Computed values

r²SCAN+rVV10//rev-vdW-DF2 gives Ru(acac)(CO)* → Ru(CO)* + acac* on Ru(10-15) (acac: acetylacetonate) (remark: this method puts whole depositions too far uphill) a reaction energy (each species adsorbed separately) of -0.15 eV.